Calculated properties

crystal, space group, case, theory, remark, result
BaSnF6, R-3, -, DFT-r2SCAN, -, density 5.25 g/cm³; energy above competing phases -106 meV/atom; cohesive energy 4.66 eV/atom
monoclinic Ga11AlSi36C36N12, Cm, -, DFT-r2SCAN, -, volume 10 Å³/atom
HfV3O9, P21/c, -, r2SCAN+U, the magnetic order is undecided, net magnetic moment 0.1 μB/atom
hexagonal NdPdSb (neodymium palladium antimonide), P6_3/mmc, -, DFT-r2SCAN, -, bulk modulus 90 GPa
hexagonal V3GaC2 (vanadium gallium carbide), P6_3/mmc, point defect C(i), DFT-r2SCAN, -, binding energy of one added C atom -2.28 eV; volume that one added C atom takes up 7.0 Å³; change of the cell's net moment with one C atom added 0.00 μB
tetragonal Nb54C (niobium carbide), P4/mmm, spin-restricted, DFT-r2SCAN, -, volume 18 Å³/atom
cubic Fe7InN2 (iron indium nitride), Fm-3m, "double counting: fixed, kelvin: 600", "r2SCAN+DMFT at 600 K with a fixed double counting, paramagnetic", -, paramagnet's gap by DMFT 0.0 eV; paramagnet's largest lasting local moment along one axis by DMFT 2.72 μB; largest instantaneous local moment along one axis by DMFT 2.91 μB
Ni3Si4, Pnma, -, DFT-r2SCAN, -, bulk modulus 161 GPa